First-principles data

Bi2 Sn1 Te4 (space group #166) was studied in the RPA on parting layers (on PBEsol's orbitals, with r²SCAN+rVV10's spacing and relaxation), where its exfoliation energy in the random phase approximation equals 16.9 meV/Å². Within the RPA on parting layers (on PBEsol's orbitals, with r²SCAN+D4's spacing and relaxation), As2 Bi4 Se3 (space group #164) is found to have an exfoliation energy in the random phase approximation of 28.2 meV/Å². Within the RPA on parting layers (on PBEsol's orbitals, with r²SCAN+rVV10's spacing and relaxation), O8 P2 W1 (space group #12) is found to have an exfoliation energy in the random phase approximation of 12.3 meV/Å². Within the RPA on parting layers (on PBEsol's orbitals, with r²SCAN+rVV10's spacing and relaxation), Ga2 Mg2 S3 Te2 (space group #164) is found to have an exfoliation energy in the random phase approximation of 12.4 meV/Å². Within the RPA on parting layers (on PBEsol's orbitals, with optB86b-vdW's spacing and relaxation), O8 W2 Zr1 (space group #164) is found to have an exfoliation energy in the random phase approximation of 27.4 meV/Å². Mo1 Se1 Te1 (space group #164) was studied in the RPA on parting layers (on PBEsol's orbitals, with r²SCAN+D4's spacing and relaxation), where its exfoliation energy in the random phase approximation equals 21.4 meV/Å². Within the RPA on parting layers (on PBEsol's orbitals, with r²SCAN+rVV10's spacing and relaxation), PbCN2 (space group Pnma) is found to have an exfoliation energy in the random phase approximation of 23.4 meV/Å². C1 O3 Tl2 (space group #12) was studied in the RPA on parting layers (on PBEsol's orbitals, with r²SCAN+rVV10's spacing and relaxation), where its exfoliation energy in the random phase approximation equals 14.9 meV/Å².